Calculated properties

Compound; Case; Functional; Remark; Result
zinc-blende ZnS; substitutional Cu on the Zn site, at the chemical-potential limit giving the lowest formation energy, Δμ(Cu) = -0.57 eV, Δμ(Zn) = -1.97 eV (elemental references); r²SCAN with HSE06 band edges; not checked against measurements; "formation energy with Fermi level at valence band top (charge -1) 1.79 eV; formation energy with Fermi level in mid gap 0.10 eV"
adsorbate-free Ag(111) surface; ordered monolayer of the carboxylic acid C12H24O3 (R-COOH → RCOO* + ½ H2, R = 11-hydroxyundecyl), 5.56 × 10¹⁴ molecules/cm², 2 per cell; rev-vdW-DF2; this kind of calculation missed its lab check; monolayer thickness (from the uncoated surface's top atom to the molecules', not counting H) 16.2 Å
gas-phase protolysis Ru(acac)3 + HCl → Ru(acac)2Cl + Hacac; Hacac: acetylacetone (enol), acac: acetylacetonate; transition-state theory with Eckart tunneling on ωB97M-V//ωB97X-D3(BJ); this method missed its lab check on rates; "log10 of the reaction probability per collision (100 °C, high-pressure limit) -15.3; log10 of the reaction probability per collision (200 °C, high-pressure limit) -13.0; log10 of the reaction probability per collision (300 °C, high-pressure limit) -11.6; log10 of the reaction probability per collision (400 °C, high-pressure limit) -10.5"
pristine (101) facet of anatase TiO2; "Cl atom (bonded to Mo, and to Ti of the surface; Cl-Mo 2.43 Å, Cl-surface Ti 2.65 Å) of intact adsorbed MoOCl4, areal coverage of 0.86 per square nanometer"; r²SCAN+rVV10; "partly dissociated, with a bond stretched by over 18%; at best metastable, as a reacted form is lower"; height above the adsorbate-free surface's top heavy atom 1.6 Å
Al,Ta-codoped polar orthorhombic Hf0.5Zr0.5O2 (Pca2₁) with 6.25% Al and 6.25% Ta on the cation sites; (001) film, -2% biaxial strain, Hf14Zr14Al2Ta2O64 SQS cell, homogeneous polarization switching via the tetragonal phase; DFT (r2SCAN); "the same calculation in r2SCAN+rVV10 missed its lab check; the tetragonal structure is distorted; real films switch at far lower fields"; "intrinsic coercive field from the path's steepest slope (forward) 15.2 MV/cm; intrinsic coercive field from the path's steepest slope (backward) 18.1 MV/cm"
EtSH adsorbed on bare InAs(110); coverage 0.64 per nm², intact; r²SCAN+rVV10; -; "deformation energy of the surface 0.09 eV; deformation energy of the adsorbate 0.02 eV; interaction energy of the deformed adsorbate and surface -1.09 eV; nonlocal dispersion term of the adsorption energy -0.25 eV"
(111)-oriented silicon in which every top surface atom carries one H atom; etch step (*Si)3Si(OH) + H2O(g) + NH3(g) → (*Si)2Si(OH)2 + *SiH + NH3(g) (H2O breaking the Si-Si back bond, with NH3 as the proton's relay), A_cell = 1.15 nm²; r²SCAN+rVV10; not checked against measurements; "co-adsorption energy of both molecules before reaction (negative if bound) -1.00 eV; reaction energy (from the separated reactants to the separated products) -0.19 eV; reaction energy (from the separated reactants to the adsorbed products, before desorption) -0.40 eV; desorption energy of the gaseous product 0.21 eV"
MoO2Cl2 adsorbed on AlN(10-10), with one F on each top Al and one H on each top N; 1.08 intact molecules per nm²; r²SCAN+rVV10; -; "net Bader charge on the adsorbate 0.03 e; vacuum level shift on adsorption 0.73 eV"